Simulation summary

* HfSe8TaZr2 (space group P2/m, #10), V_Zr⁰ (site 2 of 2), 24-atom cell, from the pure elements: optB88-vdW (remark: doubtful: it includes the strain energy of another functional's geometry) ΔE_f 6.73 eV
* SSe5Sn2Zr (space group Cm, #8): HSE06+D3(BJ) theoretical maximum bandgap in the neighbourhood of the Fermi energy 0.847 eV, theoretical energy separation between the highest filled and lowest empty states 0.847 eV
* CaHSBr (space group P63mc), (11-20) surface, 10.8 Å film: hybrid DFT (HSE06) valence band maximum below the vacuum level 6.88 eV
* Ag4Al7Ca3 (space group P-1, #2), O_i⁰, 28-atom cell: DFT (PBEsol) DOS within ~0.4 eV of E_F 0.380 states/eV per atom
* zircon gadolinium orthovanadate, Ti_Gd, 1 in 6: DFT (r2SCAN) substitution energy 3.70 eV
* α-As2Te3 (space group C2/m), Lu substituting for Te (site 3 of 3), 1 in 18: PET-MAD-S 1.6+D3(BJ) (machine-learned potential) substitution energy -2.03 eV
* FeGe2RuSr (space group I-4m2, #119), V_Fe⁰, 25-atom cell: hybrid DFT (HSE06) DOS within ~0.4 eV of E_F 0.319 states/eV per atom, electron spin polarization in an energy window around E_F -5.13 %, total spin moment per cell 10.07 Bohr magnetons, max. atomic spin moment m_s 3.035 Bohr magnetons
* GaMo4Se8 (space group F-43m, #216): DFT (r2SCAN) DOS within ~0.4 eV of E_F 0.463 states/eV per atom, electron spin polarization in an energy window around E_F -29.94 %, max. atomic spin moment m_s 0.212 Bohr magnetons
* Pb2CdSeTe2 (space group C2/m), (110) surface, 8.3 Å film: TPSS electron affinity (EA) 3.43 eV
* As3Ga6PSb2 (space group P1, #1): hybrid DFT (HSE06) average bond length from Sb to its 4 closest atoms 2.625 Å
* CoNbP(010) surface (space group Pnma, #62), 7.1 Å film: vdW-DF-cx workfunction 4.09 eV
* GeO8TiZr2 (space group Cmmm, #65), N_O (next to 1 Ge and 2 Zr), 1 in 32: DFT (PBEsol) substitution energy 5.01 eV
* Ta5TiW6 (space group Immm, #71): DFT (PBEsol) (remark: without LO-TO splitting) highest Γ-point phonon frequency 268 cm^-1
* HgSeTeZn(11-20) surface (space group P3m1, #156), 8.6 Å film: hybrid DFT (HSE06) valence band maximum below the vacuum level 5.77 eV
* InPd5 (space group R32, #155): hybrid DFT (HSE06) DOS within ~0.4 eV of E_F 0.539 states/eV per atom
* CuAl2O4 (space group Fd-3m), Sc substituting for Cu, 1 in 4: DFT (r2SCAN) DOS within ~0.4 eV of E_F 0.232 states/eV per atom, electron spin polarization in an energy window around E_F -96.30 %, total spin moment per cell 2 Bohr magnetons, max. atomic spin moment m_s 0.533 Bohr magnetons
* CaGa2Ni2, slab cut parallel to the (100) plane, about 8 Å thick, with Eu for the outermost Ca: HISS (remark: doubtful: the cells may be in different spin or electronic states, so their differences needn't come from the stated change) DOS within ~0.2 eV of E_F 0.373 states/eV per atom
* GaIn7S4Se4 (space group P1, #1), Te_Se (site 1 of 4), 1 in 8: r2SCAN+D3(BJ) a-axis lattice constant 3.919 Å, lattice parameter b 6.801 Å, c-axis length 17.29 Å, mean dopant–neighbour distance over the 3 closest atoms 2.785 Å, ΔV_atom/V_atom 1.938 %
* La3CuO6 (space group Cmc21): revPBE0 theoretical maximum bandgap in the neighbourhood of the Fermi energy 3.031 eV, theoretical energy separation between the highest filled and lowest empty states 2.935 eV, max. atomic spin moment m_s 0.949 Bohr magnetons
* Sr2Zn3Ga5 (space group P-4m2), neutral Sr vacancy, 30-atom cell, from the pure elements: r2SCAN+D3(BJ)-ATM ΔE_f 3.51 eV
* RbCu4Se3 (space group P4/mmm), Zn substituting for Cu, 1 in 16: r2SCAN+SOC (remark: doubtful: it includes the strain energy of another functional's geometry) substitution energy -0.71 eV
* α-iron(II) sulphate (space group Cmcm, #63), V_Fe⁰, 36-atom cell: DFT (r2SCAN) total spin moment per cell 22 Bohr magnetons, max. atomic spin moment m_s 3.864 Bohr magnetons
* Nb2S8TaW (space group Pmm2, #25), Sb_S (next to 1 Nb and 2 Ta), 1 in 16: r2SCAN+SOC (remark: doubtful: it includes the strain energy of another functional's geometry) substitution energy 2.52 eV
* AgCuHgSiSe4 (space group I-4), Au substituting for Hg, 1 in 4: DFT (r2SCAN) a-axis lattice constant 5.865 Å, c-axis length 11.11 Å, mean dopant–neighbour distance over the 4 closest atoms 2.622 Å, ΔV_atom/V_atom -0.908 %